We ran r2SCAN+rVV10 on Zn and Zr co-doped wurtzite Al0.75Sc0.25N (8.33% and 8.33% of cation sites, respectively) (stress-free, Al28Sc12Zr4Zn4N48 SQS supercell, one configuration) and found that its average Z*_Born(Zn) for directions perpendicular to c is 1.90 e, its mean Z*_33 of Zn (3 ∥ c) is 1.99 e, its average Z*_Born(N) for directions perpendicular to c is -2.79 e and its mean Z*_33 of N (3 ∥ c) is -2.98 e.
We ran r2SCAN+rVV10 on wurtzite ZnO with In on 12.5% of the cation sites and compensating vacancies on 6.25% of the cation sites (stress-free, one quasi-random Zn39In6O48 cell) and found that its average Z*_Born(Zn) for directions perpendicular to c is 2.10 e, its mean Z*_33 of Zn (3 ∥ c) is 2.13 e, its average Z*_Born(In) for directions perpendicular to c is 2.88 e, its mean Z*_33 of In (3 ∥ c) is 3.21 e, its average Z*_Born(O) for directions perpendicular to c is -2.07 e and its mean Z*_33 of O (3 ∥ c) is -2.13 e.
We ran r2SCAN+rVV10 on ZnS in the B4 (wurtzite) structure (cell relaxed to zero stress) and found that its average Z*_Born(Zn) for directions perpendicular to c is 1.92 e, its mean Z*_33 of Zn (3 ∥ c) is 2.02 e, its average Z*_Born(S) for directions perpendicular to c is -1.92 e and its mean Z*_33 of S (3 ∥ c) is -2.02 e.
We ran r2SCAN+rVV10 on ZnO (wurtzite), Mg content 16.7% of cation sites ((0001)-oriented film at 0% biaxial strain, single Zn40Mg8O48 special quasirandom structure) and found that its average Z*_Born(Zn) for directions perpendicular to c is 2.05 e, its mean Z*_33 of Zn (3 ∥ c) is 2.10 e, its average Z*_Born(Mg) for directions perpendicular to c is 1.91 e, its mean Z*_33 of Mg (3 ∥ c) is 1.97 e, its average Z*_Born(O) for directions perpendicular to c is -2.02 e and its mean Z*_33 of O (3 ∥ c) is -2.08 e.
When ZnO (wurtzite), Be content 8.33% of cation sites ((0001)-oriented film at -2% biaxial strain, single Zn44Be4O48 special quasirandom structure) is calculated with r2SCAN+rVV10, the average Z*_Born(Zn) for directions perpendicular to c is 2.04 e, the mean Z*_33 of Zn (3 ∥ c) is 2.14 e, the average Z*_Born(Be) for directions perpendicular to c is 1.94 e, the mean Z*_33 of Be (3 ∥ c) is 2.02 e, the average Z*_Born(O) for directions perpendicular to c is -2.03 e and the mean Z*_33 of O (3 ∥ c) is -2.13 e.
We ran r2SCAN+rVV10 on wurtzite-type ZnO containing Ga at 8.33% of cation sites and charge-balancing cation vacancies at 4.17% of cation sites (stress-free, Zn42Ga4O48 SQS supercell, one configuration) and found that its average Z*_Born(Zn) for directions perpendicular to c is 2.08 e, its mean Z*_33 of Zn (3 ∥ c) is 2.12 e, its average Z*_Born(Ga) for directions perpendicular to c is 2.72 e, its mean Z*_33 of Ga (3 ∥ c) is 2.88 e, its average Z*_Born(O) for directions perpendicular to c is -2.05 e and its mean Z*_33 of O (3 ∥ c) is -2.09 e.
When wurtzite Al0.67Sc0.33N with Zn on 4.17% of the cation sites and Hf on 4.17% of the cation sites (stress-free, one quasi-random Al28Sc16Hf2Zn2N48 cell) is calculated with r2SCAN+rVV10, the average Z*_Born(Zn) for directions perpendicular to c is 1.81 e, the mean Z*_33 of Zn (3 ∥ c) is 1.87 e, the average Z*_Born(N) for directions perpendicular to c is -2.78 e and the mean Z*_33 of N (3 ∥ c) is -2.97 e.
We ran r2SCAN+rVV10 on wurtzite ZnO with Cd on 25% of the cation sites ((0001) film at +1% biaxial strain, one quasi-random Zn36Cd12O48 cell) and found that its average Z*_Born(Zn) for directions perpendicular to c is 2.16 e, its mean Z*_33 of Zn (3 ∥ c) is 2.15 e, its average Z*_Born(Cd) for directions perpendicular to c is 2.23 e, its mean Z*_33 of Cd (3 ∥ c) is 2.27 e, its average Z*_Born(O) for directions perpendicular to c is -2.18 e and its mean Z*_33 of O (3 ∥ c) is -2.18 e.
We ran r2SCAN+rVV10 on zinc and tungsten co-doped ZrO2, monoclinic P21/c polymorph, 3.12% and 3.12% of cation sites respectively (stress-free, Zr30ZnWO64 SQS supercell, one configuration) and found that its mean Z* of Zn is 2.66 e, its mean Z* of Zr is 5.32 e, its mean Z* of W is 6.80 e and its mean Z* of O is -2.64 e.
We ran r2SCAN+rVV10 on wurtzite ZnO with Cd on 4.17% of the cation sites (stress-free, one quasi-random Zn46Cd2O48 cell) and found that its average Z*_Born(Zn) for directions perpendicular to c is 2.10 e, its mean Z*_33 of Zn (3 ∥ c) is 2.14 e, its average Z*_Born(Cd) for directions perpendicular to c is 2.19 e, its mean Z*_33 of Cd (3 ∥ c) is 2.26 e, its average Z*_Born(O) for directions perpendicular to c is -2.10 e and its mean Z*_33 of O (3 ∥ c) is -2.15 e.
When polar orthorhombic (Pca21) Hf0.5Zr0.5O2 with Zn on 3.12% of the cation sites and compensating vacancies on 1.56% of the O sites ((001) film at +2% biaxial strain, one quasi-random Zr16Hf15ZnO63 cell) is calculated with r2SCAN+rVV10, the mean Z* of Zn is 2.37 e, the mean Z* of Hf is 5.22 e, the mean Z* of Zr is 5.29 e and the mean Z* of O is -2.62 e.
We ran r2SCAN+rVV10 on wurtzite-type ZnO containing Ge at 4.17% of cation sites and charge-balancing cation vacancies at 4.17% of cation sites (stress-free, Zn44Ge2O48 SQS supercell, one configuration) and found that its average Z*_Born(Zn) for directions perpendicular to c is 2.08 e, its mean Z*_33 of Zn (3 ∥ c) is 2.13 e, its average Z*_Born(Ge) for directions perpendicular to c is 3.18 e, its mean Z*_33 of Ge (3 ∥ c) is 3.31 e, its average Z*_Born(O) for directions perpendicular to c is -2.04 e and its mean Z*_33 of O (3 ∥ c) is -2.09 e.